Calculated properties

ZnCu2Au, (110)-oriented film, about 9 Å thick ({101} on the underlying tetragonal axes) by HSEsol -> calculated band gap Eg 0.00 eV
Zr3Hf4C2N5 [#1], neutral zirconium vacancy (V_Zr) (site 1 of 3), 42-atom cell, from the pure elements by DFT-PBEsol (remark: doubtful) -> ΔEf 3.35 eV